DFT results

formula  symmetry  case  theory  remark  ω_max(Γ) [cm⁻¹]
CaMnRhP2  I-4m2  -1% uniaxial strain along [100]  hybrid DFT (HSE06)  without LO-TO splitting  410
MgSc2Ir intermetallic  P4/mmm, No. 123  -  DFT-PBEsol  without LO-TO splitting  261
HgAlSBr  P3m1  on the lattice of HgAlSCl  r²SCAN+D3(BJ)  without LO-TO splitting  521
AgAu2TeSe3I  Cm, No. 8  -  DFT-PBEsol  without LO-TO splitting  213
lanthanum iron fluoride (LaFeF6)  Fm-3m, No. 225  +1.6% biaxial strain in the (110) plane  DFT-PBEsol  without LO-TO splitting  580
IrCuZnGa intermetallic  I-4m2, No. 119  -  DFT (r2SCAN)  without LO-TO splitting  210
stannite Cu2ZnGeSe4  I-42m  +5.4% shear strain between [001] and [100]  DFT (r2SCAN)  without LO-TO splitting  267
B19 nitinol  Pmma, No. 51  -  hybrid DFT (HSE06)  without LO-TO splitting  275
silver copper fluoride (AgCuF6)  R-3, No. 148  -  DFT-PBEsol  without LO-TO splitting  532
PbGeSi4  P3m1, No. 156  -  DFT-PBEsol  without LO-TO splitting  459
WRu5Al4 intermetallic  P4/mmm, No. 123  -  PET-OMat-S (machine-learned potential)  without LO-TO splitting  327
beryllium zinc sulfide (BeZnS2)  P-4m2, No. 115  -  SG4  without LO-TO splitting  570
CuZnHgBTe4  I-4  -  DFT (LDA)  without LO-TO splitting  540
Ti2NbNi intermetallic  P4/mmm, No. 123  -  HISS  doubtful: it relaxed to a cell whose proportions differ from the given one's by over 8%; without LO-TO splitting  305
MgScPdNi  F-43m  -  DFT-PBEsol  without LO-TO splitting  290
SbTeS  C2/m  -  PET-OMAD-S (machine-learned potential)  doubtful: it relaxed to a cell whose proportions differ from the given one's by over 8%; without LO-TO splitting  296